DFT results

[r2SCAN+rVV10] CaLiSb (space group F-43m, no. 216): compression modulus = 40 GPa
[DFT (r2SCAN)] TbDy2Pd (space group Pnma): compression modulus = 53 GPa